Q: What does HSE06 hybrid DFT give for wurtzite-stannite Cu2ZnGeS4 (Pmn2_1)?
A: The E_f is -0.6 eV per atom.

Q: What does r2SCAN meta-GGA give for Mn7Ni8Al5 (R3m)?
A: The E_f is -0.4 eV per atom.

Q: What does r2SCAN meta-GGA give for AlB11C3N10 (Aem2)?
A: The E_f is -1.0 eV per atom.

Task: estimate the r2SCAN meta-GGA result for Heusler ScCu2Al.
Answer: E_f -0.4 eV per atom

Task: estimate the r²SCAN+rVV10 result for CaTe (P6_3/mmc).
Answer: E_f -1.9 eV per atom
In the lab, CaTe (B1, Fm-3m) shows a formation enthalpy of -263.6 kJ/mol (298.15 K).

Task: estimate the HSE06 hybrid DFT result for Y2CoMnO6 (Cm).
Answer: E_f -2.7 eV per atom

Task: estimate the r²SCAN+rVV10 result for Na7TlCl8 (P4/mmm).
Answer: E_f -2.0 eV per atom

Q: What does r²SCAN+rVV10 give for Ru3Rh3Pt4Ge2 (P3m1)?
A: The E_f is -0.1 eV per atom.

Task: estimate the r2SCAN meta-GGA result for Gd8Lu4Al17Si3O45N3 (P1).
Answer: E_f -3.4 eV per atom

Task: estimate the HSE06 hybrid DFT result for CuMgO2 (Cmme).
Answer: E_f -1.7 eV per atom

Q: What does r²SCAN+rVV10 give for Bi26MnThAsSe18S2 (P1)?
A: The E_f is -0.4 eV per atom.

Task: estimate the r2SCAN meta-GGA result for NbIr (P4/mmm).
Answer: E_f -0.6 eV per atom

Q: What does r²SCAN+rVV10 give for CuNb3F18 (R-3)?
A: The E_f is -3.0 eV per atom.

Task: estimate the r2SCAN meta-GGA result for Li6Be2O5 (P-1).
Answer: E_f -2.3 eV per atom

Task: estimate the r2SCAN meta-GGA result for Hf3Ni4Si4 (Immm).
Answer: E_f -0.9 eV per atom

Task: estimate the r2SCAN meta-GGA result for Sc6Hf2WC8 (Cm).
Answer: E_f -0.7 eV per atom

Q: What does r²SCAN+rVV10 give for Bi23MoSe30S6 (Cm)?
A: The E_f is -0.3 eV per atom.

Q: What does r2SCAN meta-GGA give for NbIr8 (I4/mmm)?
A: The E_f is -0.3 eV per atom.

Q: What does r²SCAN+U give for La4Ni2O9 (P4_2/nnm)?
A: The E_f is -2.8 eV per atom.

Q: What does HSE06 hybrid DFT give for BiTeOF7 (P2_1)?
A: The E_f is -2.1 eV per atom.

Task: estimate the r²SCAN+rVV10 result for OsSiTe (Pmn2_1).
Answer: E_f -0.1 eV per atom

Q: What does r²SCANh give for Cd15SnGe8Si8P32 (P-4)?
A: The E_f is -0.2 eV per atom.

Task: estimate the r2SCAN meta-GGA result for CrNb5AsTe7 (Pm).
Answer: E_f -0.5 eV per atom

Q: What does r²SCAN+rVV10 give for NaBa2La2Zn12 (I4/mmm)?
A: The E_f is -0.3 eV per atom.